DFT results

Formula  Space group  Method  Field gradient Vzz (Sr) [×10²¹ V/m²]  Field gradient's asymmetry (Sr)  Quadrupole coupling size (Sr) [MHz]  Highest NQR line (Sr) [MHz]
SrRh2Ga2  P4/nmm  DFT (r2SCAN)  -0.72  0.00  5.29  0.882